DFT results

Within PBEsol ΔSCF on r2SCAN geometries, the Al–F complex (AlTi–FO) in anatase titanium dioxide [I4₁/amd, no. 141] (charge 0, atom: Al with 5 O at 1.85 to 1.90 Å and 1 F at 1.91 Å, part of the defect) (remark: such values missed their lab check, which had only other elements) is found to have an Al 2p XPS chemical shift vs. Al on the Ti site (q = -1) of 0.22 eV.
Within r²SCAN, an O atom (bonded to 2 Ga and 2 Zn; to 2 Ga and 1 Zn without the defect; 3.88 Å from the defect) at interstitial H (charge -1; as H on metal; nearest metals Ga at 1.6 Å, Zn at 2.0 Å, Ga at 2.8 Å, In at 3.0 Å and Ga at 3.3 Å) in amorphous form of InGaZnO₄ (remark: not checked against measurements; a learned potential made the glass; usually not the lowest form at this charge; includes a lasting rearrangement of the glass; without the cell's charged background, about 0.2 eV higher per unit of positive charge; with the core hole its sign may differ) is found to have an initial-state O 1s core-level binding energy shift relative to the O average in the defect-free film of -0.38 eV and an initial-state O 1s core-level binding energy shift relative to the same atom in the defect-free structure of 0.43 eV.
The reaction HF(g) → HF(surface, split or whole) on initially clean, siloxane-terminated α-quartz SiO₂(0001) surface after adsorption of 3.5 HF molecules per nm² (lateral cell area of 1.44 nm²) was studied in r2SCAN+rVV10 (remark: not checked against measurements; a rebuilt layer, which a real surface needn't reach), where its ΔEr averaged over coverage from 0 to this value equals -1.31 eV and its mean differential reaction energy over the coverage step from 2.8 per nm² to this coverage equals -1.36 eV.
the bare β-Si₃N₄ (101̄0) surface was studied in r2SCAN on r2SCAN+rVV10 geometries, where its electronic relative permittivity at the centre of a thin slab, normal to its plane equals 4.0.
Within optB88-vdW//r2SCAN+rVV10, the reaction O-[C5H13O2Si]* + MoO2Cl2 → O-MoO2Cl* + [C5H13O2Si]Cl at a full inhibitor layer of trimethoxy(propyl)silane (bound by Si(nPr)(OMe)3 + H* → SiC5H13O2* + CH4O; 1.8 per nm²) on H/O/TiN(111) with a full O layer on the next-layer N sites and an H:O ratio of 1:3, H sitting on O (lateral cell area: 1.62 nm²) (remark: not checked against measurements; a surface atom is drawn up, over an unknown barrier; from a constrained structure, not a true saddle; other bonds change too; the adsorbed precursor is ionized, so this holds only at about one per cell) is found to have an energy barrier with respect to the adsorbed state of 1.13 eV.
Within a collision-limit estimate on r2SCAN-D4//PBE0-D3(BJ), the gas-phase reaction InMe2(O2CH) → InMe2 + O2CH (remark: not checked against measurements) is found to have a common logarithm of an upper bound on the high-pressure-limit rate constant in s⁻¹ at 200 °C of -26.3, a common logarithm of an upper bound on the high-pressure-limit rate constant in s⁻¹ at 300 °C of -18.3 and a common logarithm of an upper bound on the high-pressure-limit rate constant in s⁻¹ at 400 °C of -12.7.
An ordered monolayer of the sulfonic acid C4H10O3S (R-SO3H → RSO3* + ½ H2, R = butyl) on (0001) face of bare cobalt (surface density 3.17 molecules per nm², 1 in each cell) was studied in r2SCAN+rVV10 on rev-vdW-DF2 geometries (remark: not checked against measurements), where its grafting energy per molecule from the vapour onto the ungrafted surface (favourable when negative) equals -1.78 eV and its surface work function prior to functionalisation equals 5.14 eV.
Within DD-r2SCAN + one-dimensional multiphonon theory with HSE06 coupling, Mn at a substitutional site (MnSi) in silicon (spin-polarized, total moment 3 μB at charge state 0 and 4 μB at charge state -1) (remark: may be a broken-symmetry spin state; from an extrapolated curve; other routes probably dominate; such values missed their lab check badly, and real capture can be far faster) is found to have a direct multiphonon-emission cross section for conduction-band electron capture at 300 K, q = 0 of 7.3e-21 cm² and a σp (direct multiphonon, 300 K, q = -1) of 2.6e-22 cm².
Within transition-state theory on CCSD(T)//PBE0-D3(BJ), the gas-phase reaction Zn(OEt)2 + H2S → Zn(OEt)(SH) + EtOH (remark: not checked against measurements; the reactants first form a complex; the barrier from the reactants' complex may be much higher) is found to have a decadic logarithm of the rate per molecule (s⁻¹) at T = 200 °C with 100 Pa of the co-reactant of 4.0, a decadic logarithm of the rate per molecule (s⁻¹) at T = 300 °C with 100 Pa of the co-reactant of 3.7 and a decadic logarithm of the rate per molecule (s⁻¹) at T = 400 °C with 100 Pa of the co-reactant of 3.5.
the gas-phase reaction Al(iPr-amd)Cl2 → AlCl2 + iPr-amd (iPr-amd: N,N'-diisopropylacetamidinate) was studied in CCSD(T)//PBE0-D3(BJ) (remark: not checked against measurements), where its ΔH_rxn at 298 K equals 529.9 kJ mol⁻¹.
Within ωB97M(2)//PBE0-D3(BJ), the gas-phase reaction Ta(NtBu)(NEt2)3 + H2 → Ta(NtBu)H(NEt2)2 + HNEt2 (remark: not checked against measurements) is found to have a single-step enthalpy barrier at 298 K from separated reactants of 107.4 kJ mol⁻¹.
an adlayer of SiH on Cu(111) (0.9 nm² cell) was studied in RPBE//rev-vdW-DF2 (remark: at best metastable in rev-vdW-DF2), where its E_f per adsorbate at 14.4 nm⁻² (average, referenced to SiH₄(g) and H₂(g)) equals 0.26 eV.
MoO(C6H6) adsorbed on Mo(110) was studied in rev-vdW-DF2 (remark: this method missed its lab check), where its formation energy ΔEf with respect to solid molybdenum and gaseous CH₄, H₂O and H₂ equals 3.29 eV.
Within r2SCAN+rVV10 with PBEsol's Born charges and ε∞, perovskite BaSnO3 ((110) film at 0% biaxial strain, space group Pm-3m, pseudocubic axes a ≤ b, single domain at 0 K and fixed strain) (remark: not checked against measurements) is found to have a large-signal out-of-plane permittivity over ±1 MV/cm of 18.2, an out-of-plane induced polarization at 1 MV/cm of 1.52 μC cm⁻² and an electrostatic energy density stored at 1 MV/cm along the film normal of 0.76 J/cm³.
H2O adsorbed on a full inhibitor layer of (dimethylamino)trimethylsilane (bound by SiMe3(NMe2) + H* → SiC3H9* + C2H7N; 2.7 per nm²) on amorphous Al₂O₃ with 7.2 OH/nm² (surface cell area 1.11 nm², p = 10 Pa) was studied in transition-state theory on ωB97M-V//r2SCAN+rVV10 (remark: r2SCAN+rVV10 missed its lab check on layers' densities and losses; one patch of a glass that a learned potential made; the slab has a lower form), where its log10(equilibrium coverage) of the molecularly adsorbed species at 250 °C, as a fraction of sites and with reactions neglected equals -4.4.
the Mo + Ba system (two neutral atoms in free space) (lowest electronic state found, relative to the separated-atom limit) was studied in scalar-relativistic r2SCAN (remark: not checked against measurements), where its interaction energy ΔE_int at 0.35 Å equals 8792.4 eV, its interaction energy ΔE_int at 0.4 Å equals 6058.8 eV, its interaction energy ΔE_int at 0.45 Å equals 4366.1 eV, its interaction energy ΔE_int at 0.5 Å equals 3239.4 eV, its interaction energy ΔE_int at 0.6 Å equals 1847.1 eV and its interaction energy ΔE_int at 0.7 Å equals 1069.2 eV.
Within r2SCAN+rVV10, monoclinic HfO₂ of space group P21/c doped with La (6.25% of cation sites) and Sc (6.25% of cation sites), compensated by vacancies on 3.12% of O sites (unstressed, disorder represented by a single Hf₂₈La₂Sc₂O₆₂ quasirandom cell) is found to have a mean Born dynamical charge of La of 4.23 e, a mean Born dynamical charge of Hf of 5.09 e, a mean Born dynamical charge of Sc of 3.89 e and a mean Born dynamical charge of O of -2.56 e.
Within ωB97X-D3(BJ), gaseous SnH2Br⁺ (singlet, cation of: bromodihydridotin) is found to have a net atomic charge of tin in the Hirshfeld scheme of 0.88 e, a partial charge per H atom (Hirshfeld) of 0.03 e and a net atomic charge of bromine in the Hirshfeld scheme of 0.07 e.
the aqueous ligand substitution [WO(OH)₃(H₂O)₂] + H⁺ + Cl⁻ → [WOCl(OH)₂(H₂O)₂] + H₂O was studied in r2SCAN-D4/SMD//B3LYP-D4 with 12 explicit outer waters (remark: not checked against measurements, and ωB97M-V/SMD's mean absolute error on binding constants is 1.8 log units), where its base-10 logarithm of the equilibrium constant at 25 °C equals -1.6.
Within a mean-field microkinetic model on optB88-vdW//rev-vdW-DF2 (worse than guessing on published processes), thermal ALD of Ru on Ru(10-15) from Ru(acac)3, then O2, then H2 (doses: 10 Pa for 2 s then 100 Pa for 10 s then 100 Pa for 10 s, with 5 s purges, acac: acetylacetonate) (remark: this model missed its lab check; every site acts as a step edge in the model; the precursor already loosens a ligand as it lands; the model has no sink for the precursor's carbon, so any that stays limits growth; no growth of Ru; that may be false, as this functional puts deposition too far uphill; not yet steady) is found to have a net growth per cycle of ruthenium at a deposition temperature of 100 °C of 0.0097 atoms/nm².
the reaction Si(OSiH₃)₂(OH)-OSiH₃ + CH3COOH (aq, Si-O cleavage, SiO₂ cluster model) (associative pathway, 3 additional explicit waters, etchant concentration 1 mol/L) was studied in LC-ωPBE-D3(BJ)/SMD//B3LYP-D4 (remark: this method missed its lab check), where its reactant-complex free energy at 25 °C, referenced to the free reactants equals 16.0 kJ mol⁻¹, its ΔG(INT1, adduct) at 25 °C relative to separated reactants equals 78.0 kJ mol⁻¹, its relative free energy at 25 °C of the adduct formed as the second intermediate, with the sum of the isolated reactants set to zero equals 72.1 kJ mol⁻¹, its G(TS3, Si-O breaking) − ΣG(isolated reactants) at 25 °C equals 80.4 kJ mol⁻¹ and its free energy of the product complex with respect to the isolated reactants at 25 °C equals 56.1 kJ mol⁻¹.
Within DD-RSH-CAM, an Y-for-Al substitution (YAl) in aluminum nitride is found to have a photoluminescence linewidth at 300 K for recombination of a conduction-band electron with the defect in charge state +1 of 0.62 eV.
Within PBEsol + Landauer transport, the Σ5 (310)[001] symmetric tilt grain boundary in CsCl-type RuAl (remark: the same calculation in r2SCAN missed its lab check on pure metals' clean boundaries) is found to have a specific resistance (resistance × area) of 2.23 fΩ m², a mean electron reflectance of 74.5 % and a Landauer–Büttiker conductance per unit area of 0.3342 ×10¹⁵ S/m².
An O atom (bonded to 4 In; 2.84 Å from the defect) at an O vacancy (charge 0; the missing O was bonded to 3 In; nearest metals In at 1.5 Å, In at 2.1 Å, In at 2.5 Å, Zn at 2.8 Å and Zn at 3.3 Å) in amorphous In-Ga-Zn oxide (In:Ga:Zn = 4:2:3) was studied in r²SCAN (remark: such values missed their lab check; a learned potential made the glass), where its ¹⁷O quadrupole coupling constant (C_Q) equals -3.05 MHz and its ηQ equals 0.67.